* lead selenide PbSe2 (space group Pnnm): r2SCAN with spin–orbit coupling r2SCAN+SOC band gap 0.06 eV
* radium actinium tantalum oxide Ra2AcTaO6 (space group C2/m): r2SCAN with spin–orbit coupling r2SCAN+SOC band gap 3.95 eV
* barium thorium cadmium antimonide Ba2ThCd2Sb4 (space group C2/m): r2SCAN with spin–orbit coupling r2SCAN+SOC band gap 0.23 eV
* Cu4IBr2Cl (space group I-42m): r2SCAN with spin–orbit coupling r2SCAN+SOC band gap 1.09 eV
* RbSeO2Cl (space group P2_1/m): r2SCAN with spin–orbit coupling r2SCAN+SOC band gap 2.36 eV
* Cs2BaP4O12 (space group I-4): r2SCAN with spin–orbit coupling r2SCAN+SOC band gap 6.38 eV
* CaFe2O4-type CaCo2O4: r2SCAN with spin–orbit coupling r2SCAN+SOC band gap 1.29 eV
* calcium magnesium sulfide CaMg5S6 (space group C2/m): r2SCAN with spin–orbit coupling r2SCAN+SOC band gap 3.75 eV
* C14H12Cl2O2 (space group P-1): r2SCAN with spin–orbit coupling r2SCAN+SOC band gap 2.06 eV
* K2TaF7 (space group Pnma): r2SCAN with spin–orbit coupling r2SCAN+SOC band gap 6.28 eV
* Y2SiCl2 (space group R-3m): r2SCAN with spin–orbit coupling r2SCAN+SOC band gap 0.13 eV
* rubidium sodium beryllium chloride RbNaBeCl4 (space group P2_1/m): r2SCAN with spin–orbit coupling r2SCAN+SOC band gap 6.16 eV
* C6H6BNO4 (space group P2_1/c): r2SCAN with spin–orbit coupling r2SCAN+SOC band gap 2.66 eV
* C4H9ClO2S (space group P2_1/c): r2SCAN with spin–orbit coupling r2SCAN+SOC band gap 5.03 eV
* SrMgF4 (space group P21/c): r2SCAN with spin–orbit coupling r2SCAN+SOC band gap 7.81 eV
* zinc indium gallium oxide ZnInGaO4 (space group Cmcm): r2SCAN with spin–orbit coupling r2SCAN+SOC band gap 1.59 eV [measured: ZnInGaO4 (phase not stated): band gap 3.4 eV]
* Li2Mo4O13 (space group P-1): r2SCAN with spin–orbit coupling r2SCAN+SOC band gap 2.58 eV
* C7H8N2O4S (space group P-1): r2SCAN with spin–orbit coupling r2SCAN+SOC band gap 2.28 eV
* LaZrSbO6 (space group P312): r2SCAN with spin–orbit coupling r2SCAN+SOC band gap 3.97 eV
* Li4CdO3 (space group R-3m): r2SCAN with spin–orbit coupling r2SCAN+SOC band gap 3.16 eV
* rubidium potassium thallium bromide Rb3K2TlBr6 (space group C2/m): r2SCAN with spin–orbit coupling r2SCAN+SOC band gap 3.97 eV
* C14H12BF2NO2 (space group Cc): r2SCAN with spin–orbit coupling r2SCAN+SOC band gap 2.24 eV
* K3BaCu7S6 (space group C2/m): r2SCAN with spin–orbit coupling r2SCAN+SOC band gap 0.31 eV
* half-Heusler HfNiPb: r2SCAN with spin–orbit coupling r2SCAN+SOC band gap 0.32 eV